Calculated properties

r2SCAN+rVV10 gives a free-standing (111) film of 6 cation layers cut from monoclinic (P21/c) ZrO2 (bare, doped with 1 Ge for Zr per 49 Å² cell, dopants in the second cation layer) (remark: not checked against measurements) a mean effective coordination number of Ge of 5.5, a mean bond length of Ge of 1.911 Å, a mean Bader charge of Ge of 2.51 e and a mean change in the bond vectors far from the dopants of 0.02 Å.